{"compound": "monoclinic Na₂Nb₃Cl₉", "space_group": "C2/m", "method": "DFT-HSE06", "theoretical band gap [eV]": 1.46}
{"compound": "BaH2P2O6·2H2O", "space_group": "C2221", "method": "DFT-HSE06", "theoretical band gap [eV]": 7.03}
{"compound": "FeSe2F2", "space_group": "Cmmm", "method": "DFT-HSE06", "theoretical band gap [eV]": 0.00}
{"compound": "rhombohedral Ba₄YRe₂O₁₂", "space_group": "R-3m", "method": "DFT-HSE06", "theoretical band gap [eV]": 0.22}